[r2SCAN+rVV10] tetragonal P4mm KNbO3(001) ferroelectric capacitor with Rh(001) electrodes under short-circuit boundary conditions, 16 cation planes thick, ending in NbO2 below and KO above, fcc Rh strained to fit the film, abrupt single-domain model, polarized toward the top interface, reached by spontaneous reversal from the opposite polarity, at the interface that the polarization points away from (remark: not checked against measurements): out-of-plane separation Δz between the film's outermost cations and the electrode's terminating plane = 2.12 angstrom, first-layer buckling of the electrode = 0.02 angstrom, net charge of the nearer electrode half by Bader partitioning, normalised to interface area = 0.28 e/nm², average atoms-in-molecules (AIM) charge q(O) of the film's outermost oxygen = -1.15 e, max. height of film O above the film's terminating cation layer = 0.05 angstrom